Calculations on TMGa/Ir(111) (clean surface) (coverage 0.98 per nm², reacted: split into GaCH3 (on Ir) and 2 × CH3 (on Ir), 2 Ga-C bonds opened) with rev-vdW-DF2 (remark: the same calculation in r2SCAN+rVV10 missed its lab check; other products may be lower) yield a reactive adsorption energy relative to the gas-phase molecule (negative = exothermic) of -2.89 eV.